DFT results

Calculations on NbTe3 (space group Cmcm) with DFT-r2SCAN yield a plasma frequency of 3.1 eV, an RMS Fermi speed of 0.48 ×10⁶ m/s, a spin-summed density of states at the Fermi energy of 0.43 per eV per atom, an electron-phonon coupling strength of 0.49, a λtr of 0.48 and a median phonon energy weighted by α_tr²F(ω)/ω of 11 meV. Calculations on AgBCaNi3 (space group #191) with DFT-r2SCAN yield a plasma frequency along the a axis of 2.8 eV and a c-axis plasma frequency of 5.3 eV. With PBEsol + SOC, we obtain for Sr3Ir4Sn4 (space group I-43m) a plasma frequency of 2.0 eV, an RMS Fermi speed of 0.20 ×10⁶ m/s, a spin-summed density of states at the Fermi energy of 0.90 per eV per atom, an electron-phonon coupling strength of 0.64, a λtr of 0.63 and a median phonon energy weighted by α_tr²F(ω)/ω of 12 meV. With DFT-r2SCAN, we obtain for AsCTi3 (space group #63) a plasma frequency along the a axis of 3.9 eV, a plasma frequency along the b axis of 2.4 eV and a c-axis plasma frequency of 2.8 eV. Calculations on Al2CoMn (space group #123) with DFT-PBEsol yield a ħω_p (majority spin) of 3.1 eV, a density of states at the Fermi energy in the majority spin channel of 0.24 per eV per atom, a majority-spin electron–phonon coupling constant λ of 0.17, a majority-spin transport electron-phonon coupling constant of 0.15, a minority-spin plasma energy of 2.8 eV and a minority-spin density of states at the Fermi level of 0.22 per eV per atom. With DFT-r2SCAN, we obtain for CaAg8Zn4 (space group I4/mmm) a plasma frequency of 6.7 eV, an RMS Fermi speed of 0.97 ×10⁶ m/s, an Allen–Dynes logarithmically averaged phonon energy of 11 meV, an Allen–Dynes root-mean-square phonon frequency ω2 of 13 meV, an electron-phonon coupling constant λ times mean square phonon energy of 57 meV² and a phonon energy at 50% of the integrated e-ph coupling strength λ of 12 meV. Calculations on Au4Lu (space group #87) with PBEsol + SOC yield a plasma frequency of 4.9 eV, an RMS Fermi speed of 0.78 ×10⁶ m/s, an Allen–Dynes logarithmically averaged phonon energy of 9.1 meV, an Allen–Dynes root-mean-square phonon frequency ω2 of 11 meV, an electron-phonon coupling constant λ times mean square phonon energy of 25 meV² and a phonon energy at 50% of the integrated e-ph coupling strength λ of 9.2 meV. With DFT-r2SCAN, we obtain for L12 AlCu3 a plasma frequency of 9.0 eV, an RMS Fermi speed of 1.15 ×10⁶ m/s, a spin-summed density of states at the Fermi energy of 0.28 per eV per atom, an electron-phonon coupling strength of 0.28, a λtr of 0.30 and a median phonon energy weighted by α_tr²F(ω)/ω of 17 meV. With DFT-r2SCAN, we obtain for Ge2Pd5Sr (space group #71) a plasma frequency of 4.1 eV, an RMS Fermi speed of 0.54 ×10⁶ m/s, a spin-summed density of states at the Fermi energy of 0.40 per eV per atom, an electron-phonon coupling strength of 0.39, a λtr of 0.34 and a median phonon energy weighted by α_tr²F(ω)/ω of 10 meV. Calculations on CuNiSb2Sr2 (space group #187) with PBEsol + SOC yield a plasma frequency of 3.1 eV, an RMS Fermi speed of 0.46 ×10⁶ m/s, a spin-summed density of states at the Fermi energy of 0.45 per eV per atom, an electron-phonon coupling strength of 0.20, a λtr of 0.21 and a median phonon energy weighted by α_tr²F(ω)/ω of 12 meV. Calculations on AlB2-type HfB2 (space group P6/mmm) with DFT-r2SCAN yield a plasma frequency of 4.8 eV, an RMS Fermi speed of 1.02 ×10⁶ m/s, an Allen–Dynes logarithmically averaged phonon energy of 39 meV, an Allen–Dynes root-mean-square phonon frequency ω2 of 56 meV, an electron-phonon coupling constant λ times mean square phonon energy of 440 meV² and a phonon energy at 50% of the integrated e-ph coupling strength λ of 25 meV. With DFT-r2SCAN, we obtain for La5BiTe4 (space group I4/mmm) a plasma frequency along the a axis of 4.3 eV and a c-axis plasma frequency of 3.9 eV.